First-principles data

At the r2SCAN level, 121Sb Mössbauer spectroscopy of V2AlSb3 (vanadium aluminum antimonide) [P-4m2, tetragonal] shows a site-averaged isomer shift δ_IS (rel. to InSb) of 0.71 mm/s.
According to r2SCAN, the 121Sb Mössbauer spectrum of BaAu6Sb4 [P-6] has a site-averaged isomer shift δ_IS (rel. to InSb) of -1.95 mm/s.
At the r2SCAN+rVV10 level, 121Sb Mössbauer spectroscopy of K11Cd2Sb5 (potassium cadmium antimonide) [P-1, triclinic] shows a site-averaged isomer shift δ_IS (rel. to InSb) of 0.89 mm/s.
According to r2SCAN+rVV10, 121Sb Mössbauer spectroscopy of Sb5Se [Imm2, orthorhombic] has a site-averaged isomer shift δ_IS (rel. to InSb) of -2.89 mm/s.
At the r2SCAN+rVV10 level, the 121Sb Mössbauer spectrum of Sr8AuSb5 [I-4] shows a site-averaged isomer shift δ_IS (rel. to InSb) of 1.37 mm/s.
According to r2SCAN+rVV10, 121Sb Mössbauer spectroscopy of Sc6BiSb5 (scandium bismuth antimonide) [C2/m, monoclinic] has a site-averaged isomer shift δ_IS (rel. to InSb) of 1.32 mm/s.
At the r2SCAN+rVV10 level, 121Sb Mössbauer spectroscopy of K2Al2Sb3 (potassium aluminum antimonide) [P2_1/c, monoclinic] shows a site-averaged isomer shift δ_IS (rel. to InSb) of 0.58 mm/s.
According to r2SCAN, 121Sb Mössbauer spectroscopy of La2Ni3Sb4 (lanthanum nickel antimonide) [P-4m2, tetragonal] has a site-averaged isomer shift δ_IS (rel. to InSb) of 1.10 mm/s.